Formula	Symmetry	Theory	Largest spin moment within a sphere [μB]
cubic Mn$_{3}$InC	Pm$\bar{3}$m, no. 221	r2SCAN	3.19
Rb2Gd4Ag4S9	C2/m	r2SCAN	6.97